Computed values

AlIn2NAs2 (space group P3m1, no. 156) was studied in mBEEF, where its mean density of states in a window of roughly ±0.2 eV centred on EF equals 0.100 states/eV per atom.
HgMg3O4 (space group Pmmm, no. 47) was studied in DFT (PBEsol), where its average volume per atom equals 10.8 Å³ per atom.